{"formula": "orthorhombic In₇P₃As₄", "sg": "Imm2, orthorhombic", "case": "neutral H interstitial defect (Hᵢ), vs. pure elements, 28 atoms/cell", "xc": "DFT (LDA)", "remark": "doubtful: it includes the strain energy of another functional's geometry", "formation enthalpy [eV]": 0.93}
{"formula": "tetragonal ordered In₀.₂₅Al₀.₇₅Sb", "sg": "I4̄2m, tetragonal", "case": "neutral In on the Al site (In_Al) (site 2 of 2), vs. pure elements, 32 atoms/cell", "xc": "BEEF-vdW", "remark": "doubtful: it includes the strain energy of another functional's geometry", "formation enthalpy [eV]": 0.38}
{"formula": "cubic SrGd₂O₄", "sg": "Fd3̄m, cubic", "case": "neutral missing Gd atom (v_Gd), vs. pure elements, 28 atoms/cell", "xc": "DFT-PBEsol", "formation enthalpy [eV]": 11.97}
{"formula": "triclinic InAl₃As₃Sb", "sg": "P1, triclinic", "case": "neutral Sb on the Al site (Sb_Al) (next to 2 As and 2 Sb), vs. pure elements, 32 atoms/cell", "xc": "hybrid DFT (HSE06)", "remark": "doubtful: it includes the strain energy of another functional's geometry", "formation enthalpy [eV]": 2.61}
{"formula": "La9Co2Sn3", "sg": "P-3m1", "case": "neutral Sn vacancy (site 1 of 2), 28-atom cell, from the pure elements", "xc": "DFT (r2SCAN)", "formation enthalpy [eV]": 3.91}
{"formula": "YRhAu2", "sg": "P4/mmm", "case": "neutral Ar interstitial, 32-atom cell, from the pure elements", "xc": "PET-MAD-S 1.6 (machine-learned potential)", "remark": "doubtful", "formation enthalpy [eV]": 5.08}
{"formula": "tetragonal MgIr₄Zn₂Ga", "sg": "P4/mmm, tetragonal", "case": "neutral missing Zn atom (v_Zn) (site 2 of 2), vs. pure elements, 32 atoms/cell", "xc": "r2SCAN+SOC", "remark": "doubtful: it includes the strain energy of another functional's geometry", "formation enthalpy [eV]": 3.33}
{"formula": "tetragonal TiS₂", "sg": "I4/m, tetragonal", "case": "neutral missing Ti atom (v_Ti), in the sulfur-rich limit, using a cell of 36 atoms", "xc": "vdW-DF", "remark": "doubtful: it includes the strain energy of another functional's geometry", "formation enthalpy [eV]": 1.52}
{"formula": "tetragonal Mg₂ScPd₃", "sg": "P4/mmm, tetragonal", "case": "neutral H interstitial defect (Hᵢ), vs. pure elements, 24 atoms/cell", "xc": "WC", "remark": "doubtful: it includes the strain energy of another functional's geometry", "formation enthalpy [eV]": -0.36}
{"formula": "monoclinic Mg₄CdZnO₆", "sg": "C2/m, monoclinic", "case": "neutral missing Zn atom (v_Zn), vs. pure elements, 48 atoms/cell", "xc": "DFT (r2SCAN)", "formation enthalpy [eV]": 5.24}
{"formula": "monoclinic IrPd₃Ni₄Si₈", "sg": "Cm, monoclinic", "case": "neutral interstitial Pd (Pdᵢ), vs. pure elements, 32 atoms/cell", "xc": "PET-MAD-S 1.6 (machine-learned potential)", "formation enthalpy [eV]": 0.08}
{"formula": "monoclinic Mg₃Zn₈Ga", "sg": "Cm, monoclinic", "case": "neutral missing Mg atom (v_Mg) (next to 3 Ga, 1 Mg and 12 Zn), vs. pure elements, 36 atoms/cell", "xc": "hybrid DFT (HSE06)", "remark": "doubtful: it includes the strain energy of another functional's geometry", "formation enthalpy [eV]": 0.86}
{"formula": "monoclinic Ta₇WC₄", "sg": "Pm, monoclinic", "case": "neutral missing Ta atom (v_Ta) (site 3 of 7), vs. pure elements, 24 atoms/cell", "xc": "PET-OMat-S (machine-learned potential)", "formation enthalpy [eV]": 4.50}
{"formula": "monoclinic NaO₂Br", "sg": "P2₁/c, monoclinic", "case": "neutral missing O atom (v_O) (4-fold site), vs. pure elements, 32 atoms/cell", "xc": "r2SCAN+rVV10", "formation enthalpy [eV]": 0.22}
{"formula": "tetragonal La₁₂Y₃Sc", "sg": "P4/mmm, tetragonal", "case": "neutral Sc on the Y site (Sc_Y) (site 1 of 2), vs. pure elements, 32 atoms/cell", "xc": "r2SCAN+SOC", "remark": "doubtful: it includes the strain energy of another functional's geometry", "formation enthalpy [eV]": 0.10}
{"formula": "wurtzite AlAs", "sg": "P6₃mc, hexagonal", "case": "neutral Li interstitial defect (Liᵢ), in the arsenic-rich limit, using a cell of 48 atoms", "xc": "DFT-PBEsol", "formation enthalpy [eV]": 0.43}
{"formula": "tetragonal ordered PbS₀.₅Se₀.₅", "sg": "P4/nmm, tetragonal", "case": "neutral Se on the Pb site (Se_Pb) (next to 5 S and 1 Se), vs. pure elements, 32 atoms/cell", "xc": "DFT (r2SCAN)", "formation enthalpy [eV]": 3.04}
{"formula": "monoclinic Ag₂HgGeS₂Se₂", "sg": "C2, monoclinic", "case": "neutral S on the Se site (S_Se), vs. pure elements, 32 atoms/cell", "xc": "DFT (r2SCAN)", "formation enthalpy [eV]": -0.08}
{"formula": "orthorhombic Sc₄BiSe₃", "sg": "Pmmm, orthorhombic", "case": "neutral interstitial Se (Seᵢ), vs. pure elements, 32 atoms/cell", "xc": "r2SCAN+SOC", "remark": "doubtful: it includes the strain energy of another functional's geometry", "formation enthalpy [eV]": 1.46}
{"formula": "Ti2Pt9Zn", "sg": "P4/mmm", "case": "neutral Pt vacancy (site 1 of 4), 24-atom cell, from the pure elements", "xc": "PET-MAD-S 1.6 (machine-learned potential)", "formation enthalpy [eV]": 1.64}
{"formula": "Rb3OI", "sg": "P63/mmc", "case": "neutral I vacancy, 30-atom cell, from the pure elements", "xc": "DFT (LDA)", "remark": "doubtful: it includes the strain energy of another functional's geometry", "formation enthalpy [eV]": 3.98}
{"formula": "orthorhombic In₃Al₂P₂As₃", "sg": "Imm2, orthorhombic", "case": "neutral missing As atom (v_As) (next to 2 Al and 2 In), vs. pure elements, 30 atoms/cell", "xc": "r2SCAN+D3(BJ)", "remark": "doubtful: it includes the strain energy of another functional's geometry", "formation enthalpy [eV]": 3.64}
{"formula": "monoclinic Y₆InTe₅", "sg": "C2/m, monoclinic", "case": "neutral missing Te atom (v_Te) (site 1 of 3), vs. pure elements, 36 atoms/cell", "xc": "hybrid DFT (HSE06)", "remark": "doubtful: it includes the strain energy of another functional's geometry", "formation enthalpy [eV]": 3.98}
{"formula": "monoclinic Sc₃InAl₄N₈", "sg": "Pm, monoclinic", "case": "neutral missing N atom (v_N) (site 2 of 8), vs. pure elements, 48 atoms/cell", "xc": "hybrid DFT (HSE06)", "formation enthalpy [eV]": 4.47}